DFT results

formula & symmetry & case & method & remark & result \\
\hline
Ge1 O6 Si2 & C222 & -1% uniaxial strain along [001] & PBE & doubtful & hole conductivity effective mass (directional harmonic mean) 2.840 m_e \\
Ge3N4 & I-43d & - & PBE0 & - & computed E$_{g}$^dir 3.724 eV \\